Task: estimate the r2SCAN meta-GGA result for In2GaTe3 (indium gallium telluride) (C2/m, #12).
Answer: mean distance from In to its 6 nearest neighbours 3.076 Å

Task: estimate the r2SCAN meta-GGA result for the Te_W defect in WAs2 (tungsten diarsenide) (C2/m, #12) (substitution level 1/12).
Answer: lattice constant a 9.195 Å, lattice constant b 3.482 Å, lattice constant c 7.648 Å, mean distance from the doped site to its 11 nearest neighbours 3.061 Å and change in volume per atom 3.749 %

Q: What does r2SCAN meta-GGA give for the (010) surface of Y4AlCl5 (C2/m) (3.7 Å film)?
A: The ionization potential is 3.0 eV.

Task: estimate the r2SCAN meta-GGA result for the (100) surface of AlAsO4 (aluminum arsenate) (Cmmm, #65) (6.0 Å thick film).
Answer: ionization potential 8.3 eV

Task: estimate the DFT (PBEsol) result for the Ga_Si defect in CsFO7P2Si (P21, #4) (substitution level 1/4).
Answer: net spin moment of the cell 1 μB and largest spin moment on one atom 0.078 μB

Q: What does HSE06 hybrid DFT give for a neutral Al-on-Ni antisite in LaNi2Al3 (P6/mmm) (54-atom cell)?
A: The density of states within about 0.4 eV of the Fermi level is 0.434 states/eV per atom.

Q: What does r²SCAN+rVV10 give for Mo3Ag intermetallic (Cmmm, #65)?
A: The density of states within about 0.2 eV of the Fermi level is 0.628 states/eV per atom and the mean Fermi velocity is 6.039 10⁵ m/s.

Task: estimate the optB86b-vdW result for the (0001) surface of TiMo4 (R-3m) (13.6 Å film).
Answer: work function 4.1 eV

Task: estimate the vdW-DF result for the (0001) surface of Au2In3 intermetallic (P63/mmc, #194) (6.6 Å thick film) (remark: doubtful: it includes the strain energy of another functional's geometry).
Answer: surface energy 0.5 J/m2

Task: estimate the DFT (PBEsol) result for the BaGeLi2O4 (100) surface (I-42m, #121) (10.8 Å thick film).
Answer: ionization potential 5.9 eV

Task: estimate the HSE06 hybrid DFT result for Pb8Cd2SeS5Te4 (Cm) (remark: doubtful: the cells may differ in a second way, such as a distortion that only some of them made, so their differences needn't come from the stated change).
Answer: energy of mixing from Pb4CdSe3Te2 and Pb4CdS3Te2 in the R-3m structure -2.085 meV/atom

Q: What does DFT (PBEsol) give for the V_P⁰ defect (site 2 of 2) in Al3N2P (Cm, #8) (36-atom simulation cell)?
A: The net spin moment of the cell is 1 μB and the largest spin moment on one atom is 0.077 μB.